Calculated properties

compound  symmetry  system  method  formation energy [eV]
Ba8Rh3Ag  R-3m  neutral Ba vacancy (next to 3 Rh), 24-atom cell, from the pure elements  r2SCAN meta-GGA  2.75